First-principles data

PBE run on NaSbO2 in C2/c, no. 15 finished: mean electronic dielectric constant ε_∞ = 4.339, directionally averaged long-wavelength refractive index = 2.083
r2SCAN run on Sc3B2AlN6 in Cm, no. 8 (remark: doubtful: it includes the strain energy of another functional's geometry) finished: formation energy per atom = -1.33 eV atom⁻¹
PBE run on wurtzite HgS in P63mc, (11-20) surface, 8.3 Å film (remark: doubtful: it includes the strain energy of another functional's geometry) finished: E_surf = 0.14 J/m^2
PBEsol run on Ba2ZrHfO6 in P4/mmm, no. 123 finished: unit cell dimension a = 4.173 Å, unit-cell edge length c = 8.348 Å
PBE run on KNi2S2 in I4/mmm, no. 139, (1 0 1) slab, slab thickness = 3.7 Å finished: density of states N(E) averaged over approximately E_F ± 0.2 eV = 0.669 states/eV per atom, spin polarization P close to the Fermi level = -16.46 %, max. atomic spin moment m_s = 0.176 Bohr magnetons
PET-MAD-S 1.6 (machine-learned potential) run on ThRhAl in P-62m finished: volume per atom = 20.6 Å^3/atom
WC run on LuNi2B2C in I4/mmm, no. 139, (1 0 0) slab, slab thickness = 6.8 Å finished: density of states N(E) averaged over approximately E_F ± 0.2 eV = 0.467 states/eV per atom
HSE06+D3(BJ) run on MgO in F-43m, (110) surface, 21.2 Å film finished: E_vac − E_CBM = 2.14 eV [measured: MgO (rocksalt, Fm-3m): electron affinity 0.85 eV (300 K)]
rev-vdW-DF2 run on BiSbS3 in Cm, neutral Sb vacancy (5-fold site), 30-atom cell, from the pure elements (remark: doubtful: it includes the strain energy of another functional's geometry) finished: defect formation energy = 1.61 eV
HSE06@PBE run on 2H-WTe2 in P63/mmc, sheet, 4 layers (remark: doubtful: the step to a band edge, which was taken from another method's bands, may not hold here) finished: ionisation energy = 4.71 eV
HSE06 run on zinc-blende BP, neutral P vacancy (VP), 54 atoms/cell (remark: doubtful: the moment doesn't fit the electron count, so bands are partly filled on this k-mesh) finished: theoretical largest eigenvalue gap in the neighborhood of the Fermi level = 0.587 eV, theoretical highest occupied to lowest unoccupied eigenvalue gap = 0.000 eV, cell spin magnetic moment = 0.750 Bohr magnetons, max. atomic spin moment m_s = 0.070 Bohr magnetons [measured: undoped BP (adamantine, F-43m): band gap 2.0 eV (300 K)]
LDA run on YTaBr2Cl6 in P1, no. 1 finished: average electron effective mass = 1.94 m_e
PBE run on Cd2P3I in C2/c, (001) surface, 14.7 Å film (remark: doubtful: it includes the strain energy of another functional's geometry) finished: E_surf = 0.59 J/m^2
PBEsol run on Mn3Co2Ni7 in P2/m, no. 10, neutral Ni vacancy (VNi) (site 4 of 5), 24-atom supercell, referenced to the pure elements finished: defect formation energy = 2.17 eV
r2SCAN run on Ca2Ti2MnO8 in C2/m, no. 12, (1 1 0) slab, slab thickness = 10.4 Å finished: max. atomic spin moment m_s = 2.469 Bohr magnetons
Stillinger-Weber (force field) run on CdZn4S4Se in R3m, no. 160, (11-20) slab, slab thickness = 7.8 Å finished: E_surf = 1.05 J/m^2
PBEsol run on Pt3SeS5, 2D sheet (remark: doubtful) finished: ionisation energy = 6.33 eV
PBE run on Ni2TlS2, (101)-oriented film, thickness ≈ 7 Å, Se substituted for the outermost S finished: work function = 4.35 eV
LDA run on SnSiC2 in P-4m2 finished: volume per atom = 12.7 Å^3/atom
PET-MAD-S 1.6 (machine-learned potential) run on CaAlAs in P3m1, no. 156 finished: polycrystalline shear modulus in the Voigt-Reuss-Hill approximation = 30.94 GPa, aggregate Young's modulus Y (VRH) = 77.06 GPa, C11 = 107.1 GPa, C12 = 33.16 GPa, C13 = 32.92 GPa, C33 = 59.65 GPa
PBE run on B3N2P in Cm, no. 8, (0 1 0) slab, slab thickness = 8.0 Å finished: nearest-neighbor distance averaged over all atoms = 1.483 Å, height difference between the highest and lowest nuclei in the film = 7.467 Å, closest atom–atom distance = 1.287 Å
PBEsol run on AuAg, (11-20)-oriented film, t_film ≈ 9 Å, surface ∥ parent {110}_cubic finished: work function = 4.69 eV
vdW-DF2 run on In2GaAs2Sb in Imm2, no. 44 finished: theoretical band gap = 0.00 eV
PBE run on WRuO4 in Cmmm, no. 65, (1 0 0) slab, slab thickness = 13.5 Å finished: work function = 5.47 eV